Simulation summary

According to GGA-PBE, orthorhombic ordered Cd0.25Mg0.25Zn0.5Se0.5S0.5 (space group No. 35) (1 + 1 superlattice) has a mean distance from S to its 4 nearest neighbours of 2.458 Å.